wurtzite GaN [P63mc], Mn on Ga's site next to Si on Ga's site, charge +1, spin 2, about Cs symmetry, nucleus: Ga with 4 N at 1.94 to 1.98 Å, 3.19 Å from the atom with the most spin
functional: DD-PBE0 on HSE06 geometries
remark: the isotropic part lacks core polarization
isotropic ⁶⁹Ga hyperfine coupling a: 12.9 MHz
axial ⁶⁹Ga hyperfine coupling b (A∥ = a + 2b): 0.68 MHz